crystal & system & theory & remark & result \\
\hline
non-crystalline In-Zn oxide of metal composition In:Zn = 5:1 & O atom (bonded to 2 In and 1 Zn; to 3 In and 1 Zn without the defect; 3.21 Å from the defect) at an O vacancy with one H 2.8 Å away (charge -1; as H on metal; the missing O was bonded to 2 In and 1 Zn; the metals nearest to the vacant site are In at 1.8 Å, Zn at 1.9 Å, In at 2.5 Å, Zn at 2.7 Å and In at 3.6 Å) & DFT-r2SCAN & such values missed their lab check; a learned potential made the glass; it may ionize in a larger cell; metals trap two of the electrons, and in HSE06 such forms are almost never as stable as charge +1 & ¹⁷O NMR quadrupolar coupling parameter C_Q 3.37 MHz; EFG asymmetry parameter η 0.73 \\
non-crystalline Ga-Zn oxide of metal composition Ga:Zn = 5:1 & O atom (bonded to 2 Ga and 1 Zn; 3.39 Å from the defect) at interstitial H (charge -1; as H on metal; nearest metals Ga at 1.6 Å, Zn at 1.9 Å, Ga at 3.0 Å, Ga at 3.2 Å and Ga at 3.2 Å) & DFT-r2SCAN & such values missed their lab check; a learned potential made the glass; usually not the lowest form at this charge & ¹⁷O NMR quadrupolar coupling parameter C_Q 5.88 MHz; EFG asymmetry parameter η 0.56 \\
amorphous InGaZnO_x (In/Ga/Zn molar ratio 10/1/1) & O atom (bonded to 3 In; 3.32 Å from the defect) at an O vacancy (charge +2; the missing O was bonded to 2 In and 1 Zn; nearest metals Zn at 1.9 Å, In at 2.2 Å, In at 2.3 Å, In at 3.2 Å and In at 3.5 Å) & DFT-r2SCAN & such values missed their lab check; a learned potential made the glass & ¹⁷O NMR quadrupolar coupling parameter C_Q 2.84 MHz; EFG asymmetry parameter η 0.68 \\
non-crystalline In-Ga oxide of metal composition In:Ga = 2:1 & O atom (bonded to 2 In and 1 Ga; 2.49 Å from the defect) at interstitial H (charge -1; as H on metal; nearest metals In at 1.8 Å, In at 2.0 Å, In at 2.1 Å, Ga at 3.2 Å and In at 3.5 Å) & DFT-r2SCAN & such values missed their lab check; a learned potential made the glass; usually not the lowest form at this charge & ¹⁷O NMR quadrupolar coupling parameter C_Q 4.14 MHz; EFG asymmetry parameter η 0.81 \\
amorphous In-Ga oxide (In:Ga = 1:1) & O atom (bonded to 3 In and 1 Ga; to 2 In and 1 Ga without the defect; 3.05 Å from the defect) at an O vacancy with one H 3.4 Å away (charge -1; as H on metal; the missing O was bonded to 3 In and 1 Ga; the metals nearest to the vacant site are In at 1.5 Å, In at 2.0 Å, Ga at 2.2 Å, In at 3.3 Å and Ga at 3.6 Å) & LAK on r2SCAN geometries & such values missed their lab check; a learned potential made the glass; metals trap two of the electrons, and in HSE06 such forms are almost never as stable as charge +1 & ¹⁷O NMR quadrupolar coupling parameter C_Q -1.97 MHz \\
amorphous InGaZnO_x (In/Ga/Zn molar ratio 3/2/1) & O atom (bonded to 2 In and 1 Ga; to 3 In and 1 Ga without the defect; 3.86 Å from the defect) at an O vacancy (charge 0; the missing O was bonded to 3 In; nearest metals In at 1.9 Å, In at 1.9 Å, In at 2.5 Å, In at 3.0 Å and Ga at 3.4 Å) & LAK on r2SCAN geometries & such values missed their lab check; a learned potential made the glass & ¹⁷O NMR quadrupolar coupling parameter C_Q 5.54 MHz \\
In$_{2}$O$_{3}$ in the amorphous phase & O atom (bonded to 4 In; 2.82 Å from the defect) at an O vacancy holding one H (charge +1; as H on metal; the missing O was bonded to 4 In; nearest metals In at 2.0 Å, In at 2.4 Å, In at 2.5 Å, In at 2.6 Å and In at 3.4 Å) & DFT-r2SCAN & such values missed their lab check; a learned potential made the glass; the sign means little, as η is near 1 & ¹⁷O NMR quadrupolar coupling parameter C_Q 1.82 MHz; EFG asymmetry parameter η 0.90 \\
amorphous InGaZnO_x (In/Ga/Zn molar ratio 2/1/2) & O atom (bonded to 2 In and 1 Zn; to 3 In and 1 Zn without the defect; 2.54 Å from the defect) at an O vacancy holding one H (charge +1; as H on metal; the missing O was bonded to 1 In and 3 Zn; nearest metals Zn at 1.9 Å, Zn at 2.3 Å, Zn at 2.5 Å, In at 2.8 Å and Zn at 3.8 Å) & LAK on r2SCAN geometries & such values missed their lab check; a learned potential made the glass & ¹⁷O NMR quadrupolar coupling parameter C_Q 4.67 MHz \\